{"formula": "H/Ru(0001) (1 ML, fcc hollow)", "case": "surface Ru atom (bonded to 4 H and 9 Ru, and to Si of the adsorbate; 0.3 Å above the adsorbate-free surface's top heavy atom; one of 2 alike) beside intact adsorbed SiH3(NEt2), at a coverage of 0.99/nm²", "xc": "r2SCAN+rVV10", "minimum Ru–H bond length [Å]": 1.66, "largest bonded Ru–H distance [Å]": 1.93, "smallest bond length d(Ru–Ru) [Å]": 2.70, "upper end of the Ru–Ru bond-length range [Å]": 2.86, "interatomic distance of the Ru-Si bond (substrate to adsorbate) [Å]": 2.38}